When the gas-phase reaction ZnEt2(NMe3) → ZnEt2 + NMe3 is calculated with CCSD(T)//PBE0-D3(BJ) (remark: not checked against measurements), the reaction enthalpy for bond cleavage at 298 K is 50.0 kJ/mol.

We ran CCSD(T)//PBE0-D3(BJ) on the gas-phase reaction HfF(NMe2)3 → Hf(NMe2)3 + F (remark: not checked against measurements) and found that its reaction enthalpy for bond cleavage at 298 K is 684.7 kJ/mol.

We ran PBE0-D3(BJ) on the gas-phase reaction SnMe3F → SnMe2F + Me and found that its reaction enthalpy for bond cleavage at 298 K is 283.7 kJ/mol and its ΔS_rxn at 298 K and 1 bar is 164 J/(mol K).

When the gas-phase reaction Hf(NHMe)(OMe)3 → Hf(OMe)3 + NHMe is calculated with r2SCAN-D4//PBE0-D3(BJ) (remark: not checked against measurements), the reaction enthalpy for bond cleavage at 298 K is 370.6 kJ/mol.

We ran ωB97M(2)//PBE0-D3(BJ) on the gas-phase reaction BCl2(NH2) → BCl(NH2) + Cl (remark: not checked against measurements) and found that its reaction enthalpy for bond cleavage at 298 K is 506.9 kJ/mol.

When the gas-phase reaction SiMe(OMe)3 → Si(OMe)3 + Me is calculated with ωB97M-V//PBE0-D3(BJ), the reaction enthalpy for bond cleavage at 298 K is 416.6 kJ/mol, the G(products) − G(reactants) at 298 K and 1 bar is 369 kJ/mol, the G(products) − G(reactants) at 500 K and 1 bar is 337 kJ/mol and the G(products) − G(reactants) at 700 K and 1 bar is 305 kJ/mol.

When the gas-phase reaction Pd(MeCp)(allyl) → Pd(MeCp) + allyl is calculated with ωB97M(2)//PBE0-D3(BJ) (remark: not checked against measurements), the reaction enthalpy for bond cleavage at 298 K is 327.5 kJ/mol.

We ran r2SCAN-D4//PBE0-D3(BJ) on the gas-phase reaction PdMe2(cod) → PdMe2 + cod (cod: 1,5-cyclooctadiene) (remark: not checked against measurements) and found that its reaction enthalpy for bond cleavage at 298 K is 178.8 kJ/mol.

We ran ωB97M-V//PBE0-D3(BJ) on the gas-phase reaction Ga(NiPr2)3 → Ga(NiPr2)2 + NiPr2 (remark: not checked against measurements) and found that its reaction enthalpy for bond cleavage at 298 K is 293.6 kJ/mol, its G(products) − G(reactants) at 298 K and 1 bar is 223 kJ/mol, its G(products) − G(reactants) at 500 K and 1 bar is 175 kJ/mol and its G(products) − G(reactants) at 700 K and 1 bar is 129 kJ/mol.

We ran PBE0-D3(BJ) on the gas-phase reaction NCl → N + Cl (remark: not checked against measurements) and found that its reaction enthalpy for bond cleavage at 298 K is 293.7 kJ/mol and its ΔS_rxn at 298 K and 1 bar is 95 J/(mol K).

We ran ωB97M-V//PBE0-D3(BJ) on the gas-phase reaction B(OH)3 → B(OH)2 + OH (remark: not checked against measurements) and found that its reaction enthalpy for bond cleavage at 298 K is 617.7 kJ/mol, its G(products) − G(reactants) at 298 K and 1 bar is 568 kJ/mol, its G(products) − G(reactants) at 500 K and 1 bar is 534 kJ/mol and its G(products) − G(reactants) at 700 K and 1 bar is 500 kJ/mol.

When the gas-phase reaction Cd(OH)2 → Cd(OH) + OH is calculated with r2SCAN-D4//PBE0-D3(BJ) (remark: not checked against measurements), the reaction enthalpy for bond cleavage at 298 K is 329.2 kJ/mol.

When the gas-phase reaction AlCl3(CO) → AlCl3 + CO is calculated with ωB97M(2)//PBE0-D3(BJ) (remark: this method missed its lab check), the reaction enthalpy for bond cleavage at 298 K is 48.1 kJ/mol.

When the gas-phase reaction TaBr4 → TaBr3 + Br is calculated with ωB97M-V//PBE0-D3(BJ) (remark: a ground state's spin is unsure), the reaction enthalpy for bond cleavage at 298 K is 355.5 kJ/mol, the G(products) − G(reactants) at 298 K and 1 bar is 311 kJ/mol, the G(products) − G(reactants) at 500 K and 1 bar is 280 kJ/mol and the G(products) − G(reactants) at 700 K and 1 bar is 249 kJ/mol.

When the gas-phase reaction InMe3(py) → InMe3 + pyridine (py: pyridine) is calculated with PBE0-D3(BJ) (remark: this method missed its lab check), the reaction enthalpy for bond cleavage at 298 K is 68.5 kJ/mol and the ΔS_rxn at 298 K and 1 bar is 154 J/(mol K).

When the gas-phase reaction InF(OH)2 → In(OH)2 + F is calculated with PBE0-D3(BJ) (remark: not checked against measurements), the reaction enthalpy for bond cleavage at 298 K is 431.1 kJ/mol and the ΔS_rxn at 298 K and 1 bar is 133 J/(mol K).